Simulation summary

polar orthorhombic (Pca21) ZrO2 with Ca on 3.12% of the cation sites and compensating vacancies on 1.56% of the O sites, (111) film at 0% biaxial strain, one quasi-random Zr31CaO63 cell | r2SCAN+rVV10 | mean Bader charge of Ca 1.58 e | mean Bader charge of Zr 2.69 e | mean Bader charge of O -1.35 e
Ca-doped tetragonal (P42/nmc) Hf0.5Zr0.5O2 with Ca on 3.12% of cation sites and compensating vacancies on 1.56% of O sites, -1% biaxial strain relative to the polar phase's (111) plane, lowest-energy orientation for this phase, one Zr16Hf15CaO63 SQS cell | r2SCAN+rVV10 (remark: the tetragonal cell is distorted, and is tetragonal only on average) | mean Bader charge of Ca 1.59 e | mean Bader charge of Hf 2.73 e | mean Bader charge of Zr 2.69 e | mean Bader charge of O -1.36 e